Formula & Space group & System & Theory & Remark & Result \\
\hline
the second transition state in the aqueous cleavage of the Si-O bond of Si(OH)3-OSi(NH2)3 (a cluster model of silicon oxynitride) by H3PO4 & - & 3 further explicit waters, etchant at 1 mol/L, associative path; at this point: Si-O breaks and 2 H transfers & B3LYP-D4/C-PCM & - & distance between the central Si and the leaving O 1.953 Å; abs(ν$_{imag}$) 502 cm-1 \\
amorphous In-Ga-Zn-O (In:Ga:Zn = 3:2:1) & - & O atom (bonded to 2 In, 1 Ga and 1 Zn; 3.51 Å from the defect) at an O vacancy holding one H (charge -1; as H on metal; the missing O was bonded to 1 In and 2 Ga; nearest metals Ga at 1.8 Å, In at 2.4 Å, Ga at 2.8 Å, In at 3.4 Å and Ga at 3.5 Å) & HSE06 on r²SCAN geometries & such values missed their lab check; a learned potential made the glass; it may ionize in a larger cell; metals trap two of the electrons, and in HSE06 such forms are almost never as stable as charge +1 & ¹⁷O QCC (C_Q) 2.60 MHz \\
α-cristobalite SiO$_{2}$(101) slab with 4.9 single Si–OH groups per square nanometer of surface & - & reaction O-Zr(NEtMe)2(OH)* + H2O → O-Zr(NEtMe)(OH)2* + HNEtMe (co-reactant's ligand exchange; following O-H* + Zr(NEtMe)4 → O-Zr(NEtMe)3* + HNEtMe and then O-Zr(NEtMe)3* + H2O → O-Zr(NEtMe)2(OH)* + HNEtMe; the grafted Zr is bonded to one O and one OH of the surface), simulation box cross-sectional area: 1.63 nm2 & HSE06-D3(BJ)//r²SCAN+rVV10 & r2SCAN+rVV10 missed its lab check on barriers & energy barrier relative to the adsorbed reactants 0.39 eV; E(TS) − E(separated reactants) -0.45 eV; ΔE‡_rev (adsorbed products → TS) 1.09 eV; effective barrier with desorption included (largest climb from any state to a later one along the reaction path) 0.89 eV \\
wurtzite gallium nitride & - & Ta substituting for Ga, charge +1, spin 1/2, about Cs symmetry, nucleus: Ga with 4 N at 1.93 to 1.97 Å, 3.28 Å from the atom with the most spin, mean of 2 alike & PBEsol on HSE06 geometries & - & ⁶⁹Ga quadrupole coupling constant 14.3 MHz; Voronoi spin population of the atom 0.008 electrons \\
reaction Ir(MeCp)(chd)* → Ir(cyclo[C(CH2)CHCHCHCH])(chd)* + H* on Ir(211) precovered with 7.7 CO per nm² & - & 1.82 nm² cell, chd: 1,3-cyclohexadiene & rev-vdW-DF2 & this method missed its lab check on clean surfaces' barriers; it binds differently on the clean surface & transition-state destabilisation relative to the clean surface, both energies referenced to the gas (positive = less stable) 2.25 eV \\
TiB$_{2}$ (titanium diboride) & P6/mmm & vacancy-assisted Zr migration, substituting for Ti, as a complex with a vacant Ti site & DFT (r2SCAN) & not checked against measurements; may not be converged with the cell's size & E$_{b}$(solute–vacancy), with E$_{b}$ > 0 for attraction 0.03 eV \\
baddeleyite-type hafnium oxide & - & Ti–N defect pair ($\mathrm{Ti_{Hf}}$–$\mathrm{N_{i}}$), charge +2, spin 1/2, about C1 symmetry, nucleus: Hf with 7 O at 2.03 to 2.43 Å, 3.23 Å from the atom with the most spin & hybrid DFT (HSE06) & - & Voronoi spin population of the atom 0.008 electrons; N$_{p}$↑ − N$_{p}$↓ in the atom's PAW sphere 0.001 electrons; integrated d spin density inside the atomic PAW sphere 0.006 electrons \\
Pd2Al3 & P-3m1 & free-standing 1.2 nm diameter [2-1-10] nanowire, 30 atoms per repeat, as Al18Pd12 & RPBE on rescaled r²SCAN geometries & not checked against measurements & excess energy with respect to bulk at 0 K 0.513 eV per atom; excess energy normalized by the nominal surface area at 0 K 1.51 J/m^2 \\
amorphous In-Ga-Zn-O (In:Ga:Zn = 5:1:6) & - & 17 non-hydroxyl O atoms (those within 4 Å of the defect) at an O vacancy holding two H (charge 0; as one H on metal and a hydroxyl; the missing O was bonded to 2 In and 1 Ga; nearest metals Ga at 1.9 Å, In at 2.3 Å, In at 2.5 Å, Zn at 3.2 Å and Zn at 3.8 Å) & DFT (r2SCAN) & not checked against measurements; a learned potential made the glass; it may ionize in a larger cell & mean O 1s ΔBE (initial state, same atoms, defective minus defect-free) 0.06 eV \\
clean Ru(0001) & - & band of the symmetric N-C stretch of CH3 bonded to N (5 modes per cell) at the reacting site after the step Ta(NMe2)5 → Ta(NMe2)4* + NMe2*, computational cell 1.0 nm² in area & rev-vdW-DF2 & such values missed their lab check in r2SCAN+rVV10; the product may have lower forms & intensity-weighted average harmonic wavenumber 943 cm-1 \\
amorphous In-Zn mixed oxide with a molar In-to-Zn ratio of 1:2 & - & O atom (neighbours Zn at 1.99 Å (which has 4 O), In at 2.09 Å (6 O), In at 2.11 Å (5 O), In at 2.43 Å (6 O)), defect-free, melt-quenched sample 7, broadened by 1 eV, energy scale aligned to the experimental peak of ZnO & r²SCAN with half a core hole & not checked against measurements; a learned potential made the glass & absolute height of the 1st of 3 peaks in the oxygen K-edge absorption spectrum 0.77 Mb; O K-edge XAS peak cross-section (peak 2 of 3) 1.08 Mb; O K-edge absorption cross section at the 3rd of 3 peaks 0.48 Mb \\
p(2×1)-O/Mo(110) (0.5 ML, threefold hollow) & - & C atom (in C12H27HfO3; bonded to 3 H and C; one of 9 alike) of reacted Hf(OtBu)4 (split into C12H27HfO3 (on O) and C4H9O (on Mo)), adsorbed at an areal density of 0.55/nm² & r²SCAN ΔSCF on r²SCAN+rVV10 geometries & not checked against measurements; other products may be lower & core-level C 1s binding-energy shift (relative to C bonded to 3 H and C in gaseous Hf(OtBu)4, after adding the adsorbate-free surface's work function) -0.35 eV; initial-state part of the C 1s shift (relative to C bonded to 3 H and C in gaseous Hf(OtBu)4, after adding the adsorbate-free surface's work function) 0.90 eV; final-state (screening) part of the C 1s shift (relative to C bonded to 3 H and C in gaseous Hf(OtBu)4, after adding the adsorbate-free surface's work function) -1.25 eV \\
4H-SiC(0001):OH (1 OH per top Si) & - & those unreacted O-H bonds that were held in place (1 per cell) around the step O-H* + HfCl4 → O-HfCl3* + HCl, computational cell 1.0 nm² in area & finite-field PBEsol & not checked against measurements; an idealized termination; the product may have lower forms; each bond is taken as a local mode & total stretching-mode intensity I$_{IR}$ after the reaction step (surface-normal field) 4 km/mol \\
ordered Hf$_{0.5}$Zr$_{0.5}$O$_{2}$ & Pc & Ga–N defect pair ($\mathrm{Ga_{Hf}}$–$\mathrm{N_{O}}$), polar orthorhombic phase, Hf and Zr in alternate (001) planes, charge +3, spin 1/2, on the O site with 1 Hf and 2 Zr at a mean 2.11 Å, about C1 symmetry, nucleus: Ga with 4 O at 1.84 to 1.97 Å and 1 N at 1.93 Å, part of the defect, 1.93 Å from the atom with the most spin & r²SCAN on HSE06 geometries & - & ⁶⁹Ga quadrupole coupling constant -32.1 MHz; Voronoi spin population of the atom 0.023 electrons \\
intermediate in the gas-phase ligand-exchange reaction RhF$_{6}$ + SiCl$_{4}$ → RhClF$_{5}$ + SiCl$_{3}$F & - & multiplicity 4, sole reacting bonds old Rh-F and new Si-F & r²SCAN-D4//ωB97X-D3(BJ) & not checked against measurements & enthalpy relative to the separated reactants at 298 K 3.2 kJ mol⁻¹ \\
gaseous AgF2 & - & name: silver difluoride & binary-encounter-Bethe (BEB) theory on Hartree-Fock orbitals with an ωB97M-V threshold & not checked against measurements & Maxwellian EII rate coefficient at kT_e = 2 eV 2.3e-17 m³/s; Maxwellian EII rate coefficient at kT_e = 3 eV 3.3e-16 m³/s; Maxwellian EII rate coefficient at kT_e = 5 eV 3.5e-15 m³/s; Maxwellian EII rate coefficient at kT_e = 10 eV 2.6e-14 m³/s \\
rutile titanium dioxide & P4$_{2}$/mnm & Hg substituting for Ti, total spin moment of 1 μB in the -1 charge state and 0 μB in the -2 charge state & HISS & one charge is never the lowest (negative U); depends on the cell's size; this method missed its lab check & charge-state transition level (2-/-) referenced to the VBM 1.14 eV; charge-state transition level (2-/-) under the CBM 3.01 eV \\
BN (boron nitride) & F$\bar{4}$3m & Cu substituting for B, charge 0, spin 1, about C2v symmetry, nucleus: Cu with 4 N at 1.79 to 1.82 Å, part of the defect and with the most spin & hybrid DFT (HSE06) & transition-metal guests' couplings missed their lab check; the orbital term is left out, and may be large & ⁶³Cu anisotropic hyperfine constant b (A∥ = a + 2b) 52.7 MHz \\
Al2O3 on Si(001) & - & Si atom (bonded to 1 O at 1.63 Å and 3 Si at 2.35 to 2.43 Å; 3.5 Å from the defect's centre; 0.7 Å into the Si from the interface) at an O vacancy with added 2 H (charge +2; 1.0 Å into the amorphous Al2O3 from the interface) in a stack & r²SCAN ΔSCF on HSE06 geometries & atoms' shifts narrowly missed their lab check; one small model of the interface; includes a wider rearrangement of the stack; the passivant doesn't stay bonded at the defect; the frozen core made Si's shifts 12% too large in test molecules & BE(Si 2p) − mean BE(Si 2p inside defect-free Si) 0.89 eV \\
6-fold site of α-AlF$_{3}$(01$\bar{1}$2) & - & ligand transfer F* + Zn(CH3)2 → CH3* + ZnF(CH3), which hands CH3 to a top Al atom (originally bonded to 6 F), periodic surface cell, 1.92 nm² in area & r²SCAN+rVV10 & not checked against measurements & relative energy of the most stable bound configuration found, referenced to the separated reactants -1.63 eV; ΔE$_{rxn}$ from the most strongly bound state found to the separated products 2.62 eV \\
α-alumina & - & Te substituting for O, total spin moment of 1 μB in the +1 charge state and 0 μB in the 0 charge state & hybrid DFT (HSE06) & such barriers missed their lab check, and real ones can be far lower & height of the crossing point above the initial-state minimum in the configuration coordinate diagram, electron capture at q = +1 1.68 eV; electron capture barrier from Marcus theory (initial charge state +1) 1.77 eV; Marcus barrier for hole capture in charge state 0 1.02 eV \\
Zr(C$_{6}$H$_{4}$NO$_{2}$)(OH)(H$_{2}$O)$_{5}$²⁺ (aq) & - & dodecahedral, singlet, ligand bound by 1 carboxyl O and 1 ring N; ligand, in any protonation state: picolinate & ωB97M-V/SMD//B3LYP-D4 with no outer waters & - & Zr–O(carboxy) WBI 0.57; Wiberg bond order between zirconium and the coordinated ring nitrogen 0.36; Wiberg bond order of the Zr–hydroxide bond 0.94; lowest Zr–O(H2O) WBI 0.29; WBI_max(Zr–OH₂) 0.36 \\
formation of SiCl$_{2}$SiCl$_{3}$* and Cl* from Si$_{2}$Cl$_{6}$* on the Ni/Si-terminated NiSi(111) slab with PF$_{3}$ preadsorbed at a surface density of 2.6 nm⁻² & - & slab area 1.16 × 10⁻¹⁴ cm² per cell & r²SCAN+rVV10//rev-vdW-DF2 & the same calculation in rev-vdW-DF2 missed its lab check on clean surfaces' barriers; the saddle is mainly another motion than the bond's breaking & energy barrier for the surface reaction from the adsorbed initial state 0.63 eV; saddle-point energy with respect to the gaseous reactant 0.10 eV; transition-state destabilisation relative to the clean surface, both energies referenced to the gas (positive = less stable) 0.15 eV \\
Ti (titanium) & P6$_{3}$/mmc & migration of the P interstitial, top of the in-plane migration barrier, (001) plane, 6-fold Ti-coordinated P, host Ti off-lattice & DFT (r2SCAN) & - & lower P vibrational frequency ħω normal to the jump path in a rigid host lattice 44 meV; ħω of P (stiffer of two modes perpendicular to the path, fixed host) 56 meV \\